Simulation summary

When the etch step *Pt + *O → PtO(g) (the Pt is an adatom, and takes O from the terrace) on Pt(111) with 0.9 O/nm² on the terrace (1.07 nm² slab cell) is calculated with rev-vdW-DF2//r²SCAN+rVV10 (remark: not checked against measurements; its electronic state is in doubt; the open-shell product is less sure), the overall barrier including desorption (largest rise from any state to a later one) is 3.55 eV. When inward diffusion of N at the Ru(0001) surface (the most weakly bound atom of an adsorbed layer of 10.5 N atoms/nm² (6 per cell), with the others left on the surface, from its most stable site on the surface to that up to 2.15 Å deep) is calculated with r²SCAN+rVV10 on rescaled rev-vdW-DF2 geometries (remark: not checked against measurements; metastable, as a structure with two adatoms bonded lies lower), the overall electronic energy barrier (w/o ZPVE) is 1.87 eV. We ran RPBE//r²SCAN+rVV10 on the reaction O-H* + In(NMe2)3 → O-In(NMe2)2* + HNMe2 (first ligand exchange) on hydroxylated rutile SnO2(110) at terminal and bridging OH coverages of 4.7 and 4.7 per nm² (in-plane supercell area 1.29 nm²) (remark: r2SCAN+rVV10 missed its lab check on barriers; no saddle was found; sensitive to the slab's thickness) and found that its overall energy barrier including desorption (largest rise from any state to a later one) is 0.73 eV. We ran rev-vdW-DF2 on outward diffusion of H at the Cu(110) surface (1.8 H atoms/nm², from its most stable site 2.15 to 4.3 Å deep to that up to 2.15 Å deep) and found that its overall electronic energy barrier (w/o ZPVE) is 0.33 eV, its ZPE correction to the activation energy is 0.05 eV and its pre-exponential factor k0 of the rate coefficient at 300 °C is 7.2e+12 s⁻¹. We ran HSE06-D3(BJ)//r²SCAN+rVV10 on the etch step (*O)3Si(CH3) + HF(g) + NH3(g) → (*O)2SiF(CH3) + *OH + NH3(g) (HF breaking the Si-O back bond, with NH3 as the proton's relay) on amorphous SiO2 with 4.1 × 10¹⁴ Si-CH3 groups/cm² (initial coordination shell of the reacting Si: 3 O at 1.62, 1.64 and 1.67 Å plus 1 C at 1.85 Å, scissile bond 1.62 Å, supercell area 1.45 nm²) (remark: r2SCAN+rVV10 missed its lab check on barriers; a better way to the gas may need less; may include the release of crowding strain; one patch of a glass that a learned potential made; one site of one small amorphous model) and found that its overall energy barrier (largest increase from any state to a subsequent one, including desorption) is 0.99 eV. When the ligand transfer F* + CCl4 → Cl* + CFCl3, which hands Cl to a top Al atom (originally bonded to 3 O and 3 F) on α-Al2O3(0001) slab with a fluorinated surface holding 15.3 F per nm² (1.37 nm² slab cell) is calculated with r²SCAN+rVV10 (remark: this method missed its lab check on barriers; a lower path may exist; a surface atom is also pulled from its site; the product has a lower form), the overall barrier including desorption (largest rise from any state to a later one) is 2.90 eV. When the etch step *Hf + *OH + HI(g) → *Hf-I + H2O(g) (HI turning OH into H2O) on monoclinic HfO2(-111) hydroxylated with 2.3 terminal OH, 2.3 bridging OH and 2.3 H2O per nm² (1.31 nm² slab cell) is calculated with ωB97M-V//r²SCAN+rVV10 (remark: not checked against measurements; no saddle was found), the overall barrier including desorption (largest rise from any state to a later one) is 1.12 eV. When the ligand transfer F* + Si(CH3)4 → CH3* + SiF(CH3)3, which hands CH3 to a top La atom (originally bonded to 9 F) on (0001) LaF3 surface (1.33 nm² slab cell) is calculated with rev-vdW-DF2//r²SCAN+rVV10 (remark: r2SCAN+rVV10 missed its lab check on barriers; includes a rearrangement after desorption), the overall barrier including desorption (largest rise from any state to a later one) is 2.13 eV. When hydrogen outdiffusion at the rhodium (111) surface (10.6 hydrogen adatoms per square nanometer (6 per cell), all left on the surface but the most weakly bound, which reaches its best buried site no deeper than 2.15 Å from its best site 2.15 to 4.3 Å down) is calculated with r²SCAN+rVV10 on rescaled rev-vdW-DF2 geometries (remark: not checked against measurements; the slab may have a lower magnetic state), the overall electronic energy barrier (w/o ZPVE) is 0.43 eV. When the reaction O-H* + O-Hf(NEtMe)3* → (O)2Hf(NEtMe)2* + HNEtMe (later ligand exchange; following O-H* + Hf(NEtMe)4 → O-Hf(NEtMe)3* + HNEtMe; the grafted Hf is bonded to two O of the surface) on OH-terminated amorphous InGaZnO4 (6.9 OH/nm²) (in-plane supercell area 1.16 nm²) is calculated with RPBE//r²SCAN+rVV10 (remark: r2SCAN+rVV10 missed its lab check on barriers; a higher saddle may lie on the way; may be largely strain; one patch of a glass that a learned potential made; other bonds change too), the overall energy barrier including desorption (largest rise from any state to a later one) is 1.52 eV. When inward migration of boron at the Ni/Si-terminated (111) surface of NiSi (axes b < a < c, 1.3 B atoms/nm², from its most stable site on the surface to that up to 2.15 Å deep) is calculated with r²SCAN+rVV10 on rescaled rev-vdW-DF2 geometries (remark: not checked against measurements), the overall electronic energy barrier (w/o ZPVE) is 1.06 eV. When carbon ingress at the θ-CuAl2(001) surface with Al termination (1.4 C/nm², most stable surface site → most stable subsurface site within the top 2.15 Å) is calculated with r²SCAN+rVV10 on rescaled rev-vdW-DF2 geometries (remark: not checked against measurements), the overall electronic energy barrier (w/o ZPVE) is 1.38 eV. When nitrogen outdiffusion at the molybdenum (111) surface (1.9 N atoms/nm², from the lowest-energy site at a depth of 2.15–4.3 Å to the lowest-energy site within 2.15 Å below the surface) is calculated with RPBE on rescaled rev-vdW-DF2 geometries, the overall electronic energy barrier (w/o ZPVE) is 1.10 eV. We ran RPBE//r²SCAN+rVV10 on the ligand transfer F* + Si(CH3)4 → CH3* + SiF(CH3)3, which hands CH3 to a top Al atom (originally bonded to 6 F) on α-AlF3(01-12) at its sixfold site (1.92 nm² cell) (remark: r2SCAN+rVV10 missed its lab check on barriers; a lower path may exist; the product has a lower form) and found that its overall barrier including desorption (largest rise from any state to a later one) is 2.61 eV. We ran ωB97M-V//r²SCAN+rVV10 on the ligand transfer F* + Hhfac → hfac* + HF, which hands hfac to the added Hf atom (originally bonded to 6 F) on HfF4(100) carrying one additional HfF4 formula unit (1.52 nm² slab cell) (remark: r2SCAN+rVV10 missed its lab check on barriers; a lower path may exist; the product has a lower form) and found that its overall barrier including desorption (largest rise from any state to a later one) is 0.92 eV. We ran BEEF-vdW on rescaled rev-vdW-DF2 geometries on inward diffusion of B at the Ru/Si-terminated CsCl-type RuSi(110) surface (1.4 B atoms/nm², from its most stable site on the surface to that up to 2.15 Å deep) (remark: not checked against measurements) and found that its overall electronic energy barrier (w/o ZPVE) is 0.21 eV.